## the reaction SiCH3* → CH3* + Si* on Ni-terminated δ-Ni2Si(100) (axes b < a < c) precovered with 13.4 Si per nm², 1.05 nm² cell
rev-vdW-DF2 results
remark: not checked against measurements; the surface itself rearranges
energy change of the surface reaction, each species adsorbed on its own: -0.49 eV

## Mo(PF3)5(a) → Mo(PF3)4(a) + PF3(a) at the Si-terminated Mo5Si3(110) surface
r2SCAN+rVV10//rev-vdW-DF2 results
remark: this method puts whole depositions too far uphill
energy change of the surface reaction, each species adsorbed on its own: -1.20 eV

## MoO(CH2CHCH2)* → MoO* + CH2CHCH2* on Mo(111)
r2SCAN+rVV10//rev-vdW-DF2 results
remark: this method puts whole depositions too far uphill
energy change of the surface reaction, each species adsorbed on its own: 0.32 eV

## Ni(111) surface, no adsorbates or surface termination groups, reaction SiH4 → SiH3* + H* (dissociative adsorption), surface supercell of 0.83 nm²
rev-vdW-DF2//r2SCAN+rVV10 results
remark: not checked against measurements
overall reaction energy, from the separated reactants to the product: -2.11 eV

## CH2OH* → HCHO* + H* on Al/Ru-terminated RuAl(110)
RPBE//rev-vdW-DF2 results
remark: not checked against measurements
energy change of the surface reaction, each species adsorbed on its own: -0.82 eV

## α-cristobalite SiO2(101) with 4.9 single Si-OH groups per nm², etch step (*O)3Si(OH) + HF(g) + NH3(g) → (*O)2SiF(OH) + *OH + NH3(g) (HF breaking the Si-O back bond, with NH3 as the proton's relay), cell area 1.63 nm²
ωB97M-V//r2SCAN+rVV10 results
remark: not checked against measurements
ΔE_rxn (separated reactants → separated products): 0.02 eV
best-site net reaction energy including product desorption, relative to the separated reactants: -0.46 eV

## glassy Al3O3N, reaction Al-O + HBr → Al-Br + H-O of one molecule with one Al-O bond, one representative bond, length 1.84 Å, reacting Al center with 4 O and 1 N neighbors, departing O with 3 Al at 95° and 122° relative to the bond
r2SCAN+rVV10 results
remark: this method missed its lab check on reaction energies; a learned potential made the glass; other bonds change too; the search is unsure in glasses with a metal; the attacked bond doesn't fully break
energy of the product minus that of the free molecule plus the empty glass: 3.40 eV

## Si2H6* dissociation to 2 SiH3* on the Si-terminated (112) surface of tetragonal MoSi2 with 4.8 Cl adatoms per nm², A = 1.24 nm²
rev-vdW-DF2 results
remark: not checked against measurements; the surface itself rearranges; the layer rearranges into a higher form than its reference, and a lower one may exist
energy change of the surface reaction, each species adsorbed on its own: -0.36 eV

## CH3C(C)CH* dissociating to CH3CC* + CH* on Al/Cu-terminated θ-CuAl2 (101)
r2SCAN+rVV10//rev-vdW-DF2 results
remark: not checked against measurements
energy change of the surface reaction, each species adsorbed on its own: 0.97 eV

## Al(CH3)2* + ZrF4* → Al(CH3)2F* + ZrF3* over Al-terminated ZrAl3(110) in the D0_23 structure
optB88-vdW//rev-vdW-DF2 results
remark: this method puts whole depositions too far uphill
energy change of the surface reaction, each species adsorbed on its own: 0.44 eV

## the reaction HfCp2N* + H* → HfCpN* + CpH* on Hf/N-terminated HfN(100)
r2SCAN+rVV10//rev-vdW-DF2 results
remark: this method puts whole depositions too far uphill; an adsorbate's ring lies on the surface, and has nearly left its metal
energy change of the surface reaction, each species adsorbed on its own: 0.71 eV

## H loss from BH2N(C(CH3)(NCH3))(CH3)* to give BHN(C(CH3)(NCH3))(CH3)* + H* on the Ru(10-11) facet
rev-vdW-DF2 results
remark: not checked against measurements; a lower, chelated state may have been missed
energy change of the surface reaction, each species adsorbed on its own: -0.34 eV

## reaction Ni(CH2CHCH2)(Cp)* → Ni(CH2CHCH2)* + (Cp)* on Al/Ni-terminated NiAl(110) precovered with 12.8 Al per nm², A = 0.94 nm²
optB88-vdW//rev-vdW-DF2 results
remark: this method puts whole depositions too far uphill; the surface itself rearranges
energy change of the surface reaction, each species adsorbed on its own: -1.01 eV

## decomposition of Al(CH3)3* to Al(CH3)2* + CH3* on PF3-covered Al/Co-terminated CoAl(110) at 3.3 PF3/nm², A = 0.91 nm²
r2SCAN+rVV10//rev-vdW-DF2 results
remark: this method puts whole depositions too far uphill; it may split as it lands; an adsorbed state may be short-lived; the slab's lower magnetic state isn't used
energy change of the surface reaction, each species adsorbed on its own: -1.04 eV

## reaction Rh(MeCp)(chd)* + O* → Rh(MeCp)* + cyclo[CH(O)CHCH2CH2CHCH]* on Rh(100), chd: 1,3-cyclohexadiene
r2SCAN+rVV10//rev-vdW-DF2 results
remark: this method puts whole depositions too far uphill; an adsorbed state has a lower form, perhaps behind a barrier; a ligand is bound by another atom than usual; an adsorbate's ring lies on the surface, and has nearly left its metal
energy change of the surface reaction, each species adsorbed on its own: -2.51 eV

## the reaction cyclo[CH(SiCl)CHCHCHCH]* → (Cp)* + SiCl* on Si/Ti-terminated Ti5Si3(0001)
r2SCAN+rVV10//rev-vdW-DF2 results
remark: not checked against measurements; run without spin, with rev-vdW-DF2's change with spin added; the program warned about an electronic state
energy change of the surface reaction, each species adsorbed on its own: -0.88 eV

## decomposition of surface-bound CO2 to surface-bound CO and O on Si-terminated ZrSi2(021) (c < a < b)
r2SCAN+rVV10//rev-vdW-DF2 results
remark: not checked against measurements
energy change of the surface reaction, each species adsorbed on its own: -1.06 eV

## (111) surface of germanium with one F atop every top-layer Ge atom, etch step (*Ge)2GeF2 + HCl(g) → (*Ge)GeClF2 + *GeH (HCl breaking the Ge-Ge back bond; once the site has reacted with 1 F2), cell area 1.25 nm²
rev-vdW-DF2//r2SCAN+rVV10 results
remark: not checked against measurements; an adsorbed atom starts beneath the surface; other bonds change too
reaction energy ΔEr from the isolated reactants to the product: 0.06 eV

## the reaction SiFI3* → SiFI2* + I* on Si-terminated HfSi(210) (axes b < c < a)
optB88-vdW//rev-vdW-DF2 results
remark: not checked against measurements; an adsorbate has partly split
energy change of the surface reaction, each species adsorbed on its own: -0.75 eV

## SiH2Cl2* → SiH2Cl* + Cl* on the Si-terminated NiSi2(111) surface with 5.2 CH2CHCH2/nm² preadsorbed, A = 1.15 nm²
optB88-vdW//rev-vdW-DF2 results
remark: not checked against measurements; the surface itself rearranges; the layer has a lower arrangement that the search missed; the search may have missed a lower arrangement of the layer
energy change of the surface reaction, each species adsorbed on its own: -0.35 eV

## amorphous SiOCN containing 11 atomic percent hydrogen (modeled as Si40O40N18C10H14), reaction Si-O + H2S → Si-SH + H-O of one molecule with one Si-O bond, lowest value found among bonds of this type
rev-vdW-DF2 on r2SCAN+rVV10 geometries results
remark: the same calculation in r2SCAN+rVV10 missed its lab check on reaction energies; the glass is a bond-switching model
energy of the product minus that of the free molecule plus the empty glass: 0.02 eV

## hydroxylated rutile SnO2(110) with 4.7 on-top OH and 4.7 bridging OH per square nanometre, reaction O-Sn(NMe2)3* + OH → O-Sn(NMe2)2(OH)* + NMe2 (ligand's substitution by a radical; following O-H* + Sn(NMe2)4 → O-Sn(NMe2)3* + HNMe2; the grafted Sn is bonded to one O and one OH of the surface), surface supercell of 1.29 nm²
RPBE//r2SCAN+rVV10 results
remark: not checked against measurements; sensitive to the slab's thickness; the starting surface has a lower form
ΔE_rxn from the separated reactants to the separated products: -2.01 eV

## glassy As2Se3, reaction Se-Se + HCl → Se-Cl + H-Se of one molecule with one Se-Se bond, on average for 2 bonds taken as representative
r2SCAN on r2SCAN+rVV10 geometries results
remark: the same calculation in r2SCAN+rVV10 missed its lab check on reaction energies; a learned potential made the glass; many such bonds gave no path; includes a settling of the glass itself; at some sites it includes a settling of the glass itself
energy of the product minus that of the free molecule plus the empty glass: 0.93 eV

## reaction SiH3CH3* → CH3* + SiH3* on Si-terminated MnP-type RhSi(011) (b < a < c) with 12.6 Si per nm² preadsorbed, A = 1.58 nm²
rev-vdW-DF2 results
remark: not checked against measurements; the search may have missed a lower arrangement of the layer
energy change of the surface reaction, each species adsorbed on its own: -0.78 eV

## Co(acac)2* + O* → Co(acac)* + CH3C(O)2CHC(CH3)O* step on cobalt (0001), acac: acetylacetonate
RPBE//rev-vdW-DF2 results
remark: this method puts whole depositions too far uphill
energy change of the surface reaction, each species adsorbed on its own: 0.76 eV

## the reaction Ni(tmeda)(C2H5)Cl* + H* → Ni(tmeda)Cl* + C2H6* on Al-terminated Ni2Al3(10-11), tmeda: tetramethylethylenediamine
rev-vdW-DF2 results
remark: this method puts whole depositions too far uphill; a bond is so stretched that an adsorbate may be little more than its pieces; a pose with a barely broken bond is lower
energy change of the surface reaction, each species adsorbed on its own: -1.27 eV

## CHCCHCHC* → CCHCHC* + CH* on Pt(111)
rev-vdW-DF2 results
remark: not checked against measurements
energy change of the surface reaction, each species adsorbed on its own: -0.34 eV

## the reaction CH4* → CH3* + H* on Ir(100)
RPBE//rev-vdW-DF2 results
remark: not checked against measurements
energy change of the surface reaction, each species adsorbed on its own: 0.02 eV

## fluorine-passivated β-Ga2O3(010) with 11.6 fluorine atoms per nm², ligand transfer F* + Zn(CH3)2 → CH3* + ZnF(CH3), which hands CH3 to a top Ga atom (originally bonded to 3 F and 2 O), cell area 1.37 nm²
RPBE//r2SCAN+rVV10 results
remark: not checked against measurements; the surface is metastable, as it has a lower form
energy of reaction from the isolated reactants to the adsorbed products, without desorption: -0.24 eV
reaction energy from the separated reactants to the separated products, in the surface's lowest form found: -0.55 eV

## the reaction Al(Me-amd)Cl* → AlCl* + Me-amd* on Al/Cu-terminated η2-CuAl(001) (axes b < c < a), Me-amd: N,N'-dimethylacetamidinate
RPBE//rev-vdW-DF2 results
remark: this method puts whole depositions too far uphill
energy change of the surface reaction, each species adsorbed on its own: 0.23 eV

## the reaction Al(CH3)3* → Al(CH3)2* + CH3* on Al-terminated Al3Ta(110) precovered with 8.6 CH3O per nm², 1.4 nm² cell
rev-vdW-DF2 results
remark: this method puts whole depositions too far uphill; an adsorbed state may be short-lived; the surface itself rearranges; the layer rearranges into a higher form than its reference, and a lower one may exist; the layer has a lower arrangement that the search missed
energy change of the surface reaction, each species adsorbed on its own: 0.11 eV

## the reaction Co(iPr-dad)2* → Co(iPr-dad)* + iPr-dad* on Co/Si-terminated CoSi2(110), iPr-dad: 1,4-diisopropyl-1,4-diazabutadiene
rev-vdW-DF2 results
remark: this method puts whole depositions too far uphill
energy change of the surface reaction, each species adsorbed on its own: -4.06 eV